When an N atom (bonded to 1 N at 1.38 Å and 3 Ti at 2.10 to 2.25 Å; bonded to the added N; in the electrode's outer plane) at interstitial N (1.2 Å outside the electrode's outer plane) in a stack of metal-insulator-metal stack (amorphous HfO₂, TiN(001) electrodes, O excess of 5.2 atoms/nm²) is calculated with PBEsol ΔSCF on r2SCAN geometries (remark: atoms' shifts narrowly missed their lab check; one small model of the interface; the stack has a lower, rebuilt form; includes a wider rearrangement of the stack), the EB(N 1s) relative to EF, calibrated to one measured peak is 398.03 eV, the N 1s core-level shift (CLS) referenced to the mean binding energy within the electrode in the absence of the defect is 0.53 eV, the N 1s initial-state shift with respect to the average binding energy in the electrode interior of the defect-free stack is 0.51 eV and the total minus initial-state N 1s core-level shift, both measured from the mean line inside the electrode in the defect-free model is 0.02 eV.
We ran HSEsol on Sn on In's site next to a vacancy of In in InGaZnO4 (P2/m) (with its cations ordered, in its lowest form at each charge) (remark: the supercell may bias an open shell's anisotropy; not checked against measurements) and found that its linear strain dependence of the formation energy under in-plane biaxial tension on (001), defect charge -1, Fermi level pinned at the valence band edge is 54 meV/% and its linear coefficient of E_f(ε) for uniaxial stress in the [100] direction, ε > 0 in tension, charge state -1, εF at the VBM is 24 meV/%.
We ran ωB97M-V//ωB97X-D3(BJ) on the gas-phase dissociative ionization e⁻ + guan → (CH3)2NCNCH(CH3)2 + NiPr⁺ (rearranged) + 2 e⁻ (parent molecule: the neutral radical of the N,N'-diisopropyl-2-dimethylamidoguanidinato ligand) (remark: not checked against measurements) and found that its Eth (thermochemical, 0 K) is 9.71 eV.
When the reaction O-H* + Si(OEt)4 → O-Si(OEt)3* + EtOH (first ligand exchange) on amorphous SiO₂ with a surface OH concentration of 4.1 per nm² (surface cell area 1.45 nm²) is calculated with transition-state theory on r2SCAN+rVV10 (remark: this method missed its lab check on barriers; one patch of a glass that a learned potential made), the lg(k/s⁻¹), adsorbed state → TS, at 100 °C is -4.6, the lg(k/s⁻¹), adsorbed state → TS, at 200 °C is -0.9, the lg(k/s⁻¹), adsorbed state → TS, at 300 °C is 1.4 and the lg(k/s⁻¹), adsorbed state → TS, at 400 °C is 3.1.